Compound  System  Method  Remark  Result
clean Cu(111) single-crystal surface  ordered monolayer of the alcohol C4H10O (R-OH → RO* + ½ H2, R = butyl), grafting density 3.64 molecules/nm², 1 per simulation cell  r²SCAN+rVV10 on rev-vdW-DF2 geometries  not checked against measurements  SAM formation energy per molecule vs the unfunctionalized surface and gas-phase precursor (negative if exothermic) -0.72 eV; substrate workfunction (WF) before SAM deposition 4.95 eV
clean (1̄11) surface of monoclinic ZrO₂  ordered monolayer of the phosphonic acid C10H6F17O3P (R-PO(OH)2 → RPO3H* + H*, R = 1H,1H,2H,2H-perfluorodecyl, H* on a surface anion), grafting density 2.25 molecules/nm², 1 per simulation cell  rev-vdW-DF2  not checked against measurements; protons moved, so the layer isn't quite the equation's product  SAM formation energy per molecule vs the unfunctionalized surface and gas-phase precursor (negative if exothermic) -4.02 eV; grafting energy per unit area from the vapour onto the ungrafted surface (negative = favourable) -9.1 eV/nm²
clean Co(0001) single-crystal surface  ordered monolayer of the phosphonic acid C8H19O3P (R-PO(OH)2 → RPO3* + H2, R = octyl), grafting density 3.17 molecules/nm², 1 per simulation cell  rev-vdW-DF2  not checked against measurements  SAM formation energy per molecule vs the unfunctionalized surface and gas-phase precursor (negative if exothermic) -1.73 eV; grafting energy per unit area from the vapour onto the ungrafted surface (negative = favourable) -5.5 eV/nm²; substrate workfunction (WF) before SAM deposition 5.23 eV
clean (1̄11) surface of monoclinic HfO₂  ordered monolayer of the carboxylic acid C3H6O2 (R-COOH → RCOO* + H*, R = ethyl, H* on a surface anion), grafting density 4.58 molecules/nm², 2 per simulation cell  r²SCAN+rVV10 on rev-vdW-DF2 geometries  not checked against measurements  SAM formation energy per molecule vs the unfunctionalized surface and gas-phase precursor (negative if exothermic) -2.36 eV
clean W(110) single-crystal surface  ordered monolayer of the alcohol C4H10O (R-OH → RO* + ½ H2, R = butyl), grafting density 3.54 molecules/nm², 1 per simulation cell  BEEF-vdW on rev-vdW-DF2 geometries  not checked against measurements  SAM formation energy per molecule vs the unfunctionalized surface and gas-phase precursor (negative if exothermic) -1.46 eV; substrate workfunction (WF) before SAM deposition 5.06 eV
clean Ru(0001) single-crystal surface  ordered monolayer of the carboxylic acid C3H6O2 (R-COOH → RCOO* + ½ H2, R = ethyl), grafting density 3.97 molecules/nm², 1 per simulation cell  optB88-vdW on rev-vdW-DF2 geometries  not checked against measurements  SAM formation energy per molecule vs the unfunctionalized surface and gas-phase precursor (negative if exothermic) -1.58 eV
α-cristobalite SiO₂(101) surface with 4.9 single silanol groups per nm²  ordered monolayer of the aminosilane C6H17NSi (O-H* + R-SiMe2(NMe2) → O-SiMe2R* + HNMe2, R = ethyl), grafting density 2.45 molecules/nm², 2 per simulation cell  rev-vdW-DF2  not checked against measurements  SAM formation energy per molecule vs the unfunctionalized surface and gas-phase precursor (negative if exothermic) -1.00 eV; grafting energy per unit area from the vapour onto the ungrafted surface (negative = favourable) -2.5 eV/nm²
bare rutile TiO2(110)  ordered monolayer of the thiol C8H18S (R-SH → RS* + H*, R = octyl, H* on a surface anion), grafting density 3.49 molecules/nm², 2 per simulation cell  optB88-vdW on rev-vdW-DF2 geometries  not checked against measurements; sensitive to the slab's thickness; protons moved, so the layer isn't quite the equation's product  SAM formation energy per molecule vs the unfunctionalized surface and gas-phase precursor (negative if exothermic) -1.77 eV
clean Ag(111) single-crystal surface  ordered monolayer of the thiol C12H10S (R-SH → RS* + ½ H2, R = biphenyl-4-yl), grafting density 3.47 molecules/nm², 1 per simulation cell  optB88-vdW on rev-vdW-DF2 geometries  not checked against measurements; without the metal adatoms that real thiolates bind  SAM formation energy per molecule vs the unfunctionalized surface and gas-phase precursor (negative if exothermic) -1.68 eV
clean Cu₂O(111)  ordered monolayer of the carboxylic acid C13H23F3O2 (R-COOH → RCOO* + H*, R = 12,12,12-trifluorododecyl, H* on a surface anion), grafting density 2.15 molecules/nm², 2 per simulation cell  rev-vdW-DF2  not checked against measurements; a non-stoichiometric surface may be more stable; protons moved, so the layer isn't quite the equation's product; includes a rearrangement of the surface  SAM formation energy per molecule vs the unfunctionalized surface and gas-phase precursor (negative if exothermic) -2.24 eV; grafting energy per unit area from the vapour onto the ungrafted surface (negative = favourable) -4.8 eV/nm²
(111) face of Si with one Si–H bond per top-layer atom  ordered monolayer of the alkyne C6H10 (Si-H* + R-C≡CH → Si-CH=CHR*, R = butyl), grafting density 5.21 molecules/nm², 2 per simulation cell  BEEF-vdW on rev-vdW-DF2 geometries  not checked against measurements  SAM formation energy per molecule vs the unfunctionalized surface and gas-phase precursor (negative if exothermic) -1.61 eV
clean α-Al₂O₃(0001) surface  ordered monolayer of the phosphonic acid C12H11O3P (R-PO(OH)2 → RPO3H* + H*, R = biphenyl-4-yl, H* on a surface anion), grafting density 2.56 molecules/nm², 1 per simulation cell  optB88-vdW on rev-vdW-DF2 geometries  not checked against measurements; protons moved, so the layer isn't quite the equation's product; includes a rearrangement of the surface  SAM formation energy per molecule vs the unfunctionalized surface and gas-phase precursor (negative if exothermic) -5.05 eV
clean Mo(110) single-crystal surface  ordered monolayer of the phosphonic acid C6H6F9O3P (R-PO(OH)2 → RPO3H* + ½ H2, R = 1H,1H,2H,2H-perfluorohexyl), grafting density 2.38 molecules/nm², 1 per simulation cell  BEEF-vdW on rev-vdW-DF2 geometries  not checked against measurements  SAM formation energy per molecule vs the unfunctionalized surface and gas-phase precursor (negative if exothermic) -2.73 eV; substrate workfunction (WF) before SAM deposition 4.79 eV
clean (001) surface of monoclinic WO₃  ordered monolayer of the amine C6H7N (R-NH2 → RNH2*, R = phenyl), grafting density 3.69 molecules/nm², 2 per simulation cell  r²SCAN+rVV10 on rev-vdW-DF2 geometries  not checked against measurements  SAM formation energy per molecule vs the unfunctionalized surface and gas-phase precursor (negative if exothermic) -1.63 eV